Computed values

| Crystal | Space group | Functional | Remark | Formation energy per atom [eV per atom] |
|---|---|---|---|---|
| CuGa3Sr2 | Pmm2 | PBEsol | - | -0.38 |
| B7P4Sb3 | R3m | PBEsol | - | 0.06 |
| As2CuReV2 | Imma | HSE06 | - | -0.27 |
| Al2GaN4Sc | Pmm2 | r2SCAN | - | -1.37 |
| AgGaTi2 | Fm-3m | r2SCAN | - | -0.18 |
| NiIn2 | P4/mmm | PBEsol | - | -0.12 |
| CuMoPt2 | Pmmm | PBEsol | - | -0.24 |
| Mo8Ta | I4/mmm | HSE06 | - | -0.07 |
| O4PtSr2 | Cmmm | r2SCAN | - | -2.06 |
| NPt6Zn2 | P4/mmm | LDA | doubtful: it includes the strain energy of another functional's geometry | 0.03 |
| Ca2PdZn2 | Immm | r2SCAN+SOC | - | -0.48 |
| As2BeMgP2PbSn | P1 | HSE06 | - | -0.22 |
| Cu6Ga2N | Fm-3m | LDA | - | 0.10 |
| BrCl2Cs3H3Rb3 | Cm | r2SCAN+D3(BJ)-ATM | - | -1.25 |
| ScIr2In | Fm-3m | PET-OMAD-S (machine-learned potential) | - | -0.62 |
| BeHgGeTe4 | I-4 | PET-MAD-S 1.6 (machine-learned potential) | - | -0.22 |